First-principles data

compound  space group  system  functional  remark  result
VAgAl2  P4/mmm, No. 123  -  r2SCAN+D3(BJ)-ATM  -  product of resistivity and electron mean free path along the c direction 22.06 10⁻¹⁶ Ω m²
Ca4NPTe  Cmcm  -  HISS  -  calculated E_g (direct) 2.253 eV
ordered Rb0.5K0.5ZnAs  P-3m1, No. 164  -  PET-OMAD-S (machine-learned potential)  -  incompressibility 35 GPa
ordered BaTe0.6S0.2Se0.2  Cm, No. 8  -  HSE  -  minimum optical phonon frequency ω_min at the Γ point (imaginary modes negative) 45.16 cm^-1
ordered Ca2NCl0.5I0.5  R-3m, No. 166  -  GGA-PBEsol  -  volume 20.3 A^3/atom
inverse Heusler Mn2RuSn  -  -1.5% (111) biaxial strain, out-of-plane dimension fixed  PBEsol+DMFT  -  calculated E_g 0.00 eV
ordered GaP0.8Sb0.2  I-4m2, No. 119  -  LC-ωPBE  -  calculated E_g (direct) 5.814 eV
MgHgTe2  P3m1  at 4 GPa  PET-MAD-S 1.6 (machine-learned potential)  -  volume 31.8 A^3/atom
carbon dioxide  C2, No. 5  biaxially strained by -3% in the (001) plane  DD-r2SCANH  -  calculated E_g (direct) 12.90 eV
Mg8SeSTe6  Pm  -  GGA-PBEsol  without LO-TO splitting  ω_max(Γ) 315 cm^-1
ordered Zn0.4Cd0.6S0.4Te0.6  Imm2, No. 44  -  r²SCAN  -  hole effective mass (harmonic mean over directions) 0.410 m0; Γ-point frequency of the computational cell's topmost phonon branch 289.8 cm^-1; E_mix (ref. Cd5S2Te3 and Zn5S2Te3, both Imm2) -2.838 meV/atom
PrSeF  P4/nmm, No. 129  cell parameters taken from PrSF  GGA-PBEsol  -  largest atomic spin magnetic moment 1.911 μ_B
PbZnTe2  P3m1  -  LDA  -  incompressibility 27 GPa
Sr2WMoO8  I-4  -  HSE  -  mass density 5.452 g/cm³; mean nearest-neighbour (NN) spacing 1.907 angstrom; cell parameter a 5.435 angstrom; length of lattice vector c 12.03 angstrom; mean nearest-neighbour (NN) distance of strontium for a coordination number of 8 2.615 angstrom
ordered ZnGe0.5Si0.5N2  I-42m, No. 121  uniaxial strain ∥ [001]: -1%  PET-OMat-S (machine-learned potential)  -  volume 11.0 A^3/atom
CaTi2Au3  P4/mmm, No. 123  -  GGA-PBEsol  -  formation energy -0.47 eV per atom
Zr6Cr3IrPt2  Cmmm  -  HSE  doubtful: the cells may be in different spin or electronic states, so their differences needn't come from the stated change  magnetic moment per atom 0.43 μB/atom
BiAlPAs  Cc, No. 9  -  TASK  -  hole effective mass (harmonic mean over directions) 0.326 m0
Rb2PdBr4  I4/mmm  -  PET-OMAD-S (machine-learned potential)  -  volume 36.6 A^3/atom
CsKSbH  P3m1, No. 156  -  r²SCAN  -  volume 38.6 A^3/atom
CdAg2SnTe4  I-42m, No. 121  -  GGA-PBEsol  -  G_Hill 13.40 GPa; Young's modulus E in the Hill approximation 36.54 GPa; elastic stiffness coefficient c11 55.43 GPa; elastic stiffness coefficient c12 39.29 GPa; elastic stiffness coefficient c13 39.31 GPa; elastic stiffness coefficient c33 55.00 GPa
Ag2Zn3  R-3m, No. 166  -  MS-B86bl  -  density of states within about 0.2 eV of the Fermi energy 0.209 states/eV per atom
LiMg2NS  P4/mmm, No. 123  -  PET-OMat-S (machine-learned potential)  -  elastic stiffness coefficient c44 68.01 GPa; ν_H 0.210; polycrystalline P-wave velocity 8.774 km s⁻¹; transverse wave speed c_T in a polycrystalline solid 5.315 km s⁻¹; Debye temperature from elastic constants 732.5 K
CdPb3Te4  Pmm2, No. 25  -  HSE  -  calculated E_g (direct) 1.085 eV; hole effective mass (harmonic mean over directions) 0.117 m0; G_Hill 19.14 GPa; Young's modulus E in the Hill approximation 47.66 GPa; ν_H 0.245; polycrystalline P-wave velocity 2.720 km s⁻¹
ordered Si0.5Ge0.5  R-3m, No. 166  biaxially strained by +3% in the (11-20) plane  r²SCAN  -  E_strain 22.54 meV/atom; half-trace of the in-plane stress tensor (compression negative) 5.371 GPa
Hf5Pt3  P-4m2, No. 115  -  HSE  -  incompressibility 166 GPa
Sr2Ca2Bi2S  I4/mmm, No. 139  [001] axis strained by -4.5%, remaining dimensions unchanged  r²SCAN  -  E_strain 21.18 meV/atom; uniaxial stress (tension positive) -4.748 GPa
LiAgTa2Se6  R3, No. 146  -  GGA-PBEsol  -  Debye temperature from elastic constants 191.4 K
Na2RhO2F  P-3m1, No. 164  -  SevenNet-0 (machine-learned potential)  -  elastic stiffness coefficient c44 28.18 GPa; ν_H 0.342; polycrystalline P-wave velocity 5.339 km s⁻¹; transverse wave speed c_T in a polycrystalline solid 2.615 km s⁻¹; Debye temperature from elastic constants 384.8 K
MgY3N  Pm-3m, No. 221  cell parameters taken from MgSc3N  HSE  -  calculated E_g 0.00 eV
Mg2ZnC3N6  C2/m, No. 12  at a pressure of 4 GPa  r²SCAN  -  static dielectric constant 9.7
In3Al3NP5  P3m1, No. 156  at a pressure of 4.5 GPa  N12  without LO-TO splitting  ω_max(Γ) 545 cm^-1